Calculated properties

According to HSE06, the (010) surface of In2AlAs2Sb in Cm (6.5 Å film) has a calculated minimum direct energy gap of 1.304 eV.
According to PBEsol, neutral Co on the Cr site (CoCr) in FeCrCoO4 in Imma (28-atom cell, from the pure elements) (remark: not the ground state; doubtful) has a defect formation energy of 1.87 eV.
At the r2SCAN level, In3Hf12Mg in P4/mmm shows a DOS within ~0.4 eV of EF of 0.808 states/eV per atom.
According to BEEF-vdW, the (110) surface of RuPt in P4/nmm (5.7 Å film) has an electron work function of 5.36 eV.
At the LDA level, In3RhMg12 in P4/mmm shows a DOS within ~0.4 eV of EF of 0.408 states/eV per atom.
At the HSE06 level, the (1 0 0) AuRbS2 surface in Cmcm (11.4 Å film) shows an average nearest-neighbor distance ⟨dNN⟩ of 2.577 Å, a separation of the film's two opposite outermost atomic planes of 8.448 Å and a minimum interatomic distance of 2.338 Å.
At the PBEsol level, the (1 1 0) Cr4W3V surface in P4/mmm (6.3 Å film) shows a DOS within ~0.2 eV of EF of 1.206 states/eV per atom.
According to r2SCAN+rVV10, Sn2SSe3 in Pmn2_1 has a calculated electronic band gap of 0.96 eV.
At the PET-MAD-S 1.6 (machine-learned potential) level, Sn4Rh5Ir3 in Pm shows a GH of 54.97 GPa, a VRH Young's modulus of 150.2 GPa, a Γ-point frequency of the computational cell's topmost phonon branch of 222.6 1/cm, an alloy formation enthalpy from the Pnma parent compounds Rh2Sn and Ir2Sn of -2.110 meV per atom, a Poisson's ratio (Hill) of 0.366 and a longitudinal wave speed cL in a polycrystal of 4.358 km/s.
According to LAK, Ru3Ge in P6_3/mmc has an atomic volume of 14.3 A^3/atom.
At the PBEsol level, the (0001) InRuMg2 surface in P6_3/mmc (8.3 Å film) shows a γ_surf of 1.00 J/m2.
According to mBEEF, neutral Nb on the Zr site (NbZr) (site 1 of 2) in NbTi2Zr2N5 in R3m (40-atom cell) (remark: doubtful: the cells may differ in a second way, such as a distortion that only some of them made, so their differences needn't come from the stated change) has a DOS within ~0.4 eV of EF of 0.377 states/eV per atom.
According to BEEF-vdW, the (1 0 0) cobalt monogermanide surface in Pnma (5.4 Å film) (remark: doubtful: it includes the strain energy of another functional's geometry) has a γ_surf of 1.95 J/m2.
According to r2SCAN, Si substituting for Ti in Ti2Ag in I4/mmm (1 in 18) has an a-axis lattice constant of 2.891 Å, a unit-cell edge length c of 12.14 Å, a mean dopant-site bond length (CN = 12) of 2.864 Å and a ΔV_atom/V_atom of -0.986 %.
According to EAM (force field), the (100) surface of Fe3Co in P4/nmm (4.2 Å film) has a γ_surf of 1.84 J/m2.
According to SevenNet-0 (machine-learned potential), Br substituting for O (3-fold site) in GdNbO4 in C2/c (1 in 16) has a substitution energy of 4.44 eV.
According to MS1, Sc2MnPt9 in P4/mmm has a DOS within ~0.4 eV of EF of 0.672 states/eV per atom, a near-EF spin polarization of 14.39 % and a maximum spin magnetic moment on a single atom of 4.088 μ_B.
According to r2SCAN+SOC, S substituting for B in BaIrRhB2 in I-4m2 (1 in 10) (remark: doubtful: it includes the strain energy of another functional's geometry) has a substitution energy of -0.49 eV.
According to HSE06, a Si dopant on a Ga site (SiGa) (12-fold site) in Ga6Cu4Y in P-6m2 (16.7% Si) has a DOS within ~0.4 eV of EF of 0.257 states/eV per atom.
At the r2SCAN level, the (100) surface of BaCuSnSb in Cmcm (11.8 Å film) shows a γ_surf of 0.71 J/m2.
According to MEAM (force field), PdCo5 in P4/mmm has a bulk modulus B0 of 216 GPa.
At the HSE06 level, Pb2BeMgP4 in I-4 shows a calculated electronic band gap of 0.99 eV.
According to PBEsol, LaYMn2Al6 in Fm-3m has a DOS within ~0.4 eV of EF of 0.387 states/eV per atom, a GH of 53.03 GPa, a VRH Young's modulus of 133.7 GPa, a Γ-point frequency of the computational cell's topmost phonon branch of 513.4 1/cm, an alloy formation enthalpy from the Pm-3m parent compounds LaMnAl3 and YMnAl3 of 2.569 meV per atom and a Poisson's ratio (Hill) of 0.260.
At the HSE06 level, the (0 0 1) Zn2Ba3Ge4 surface in C2/m (8.9 Å film) shows an electron work function of 3.36 eV.